Simulation summary

## splitting of surface-bound SiH3N(CH3)2 into surface-bound SiH2N(CH3)2 and H on the Ni/Si-terminated (111) face of NiSi already carrying 7.8 adsorbed nickel atoms per square nanometer, slab cell with a surface area of 1.16 nm²
RPBE//rev-vdW-DF2 results
E_a,app (from the gas-phase reactant): -1.14 eV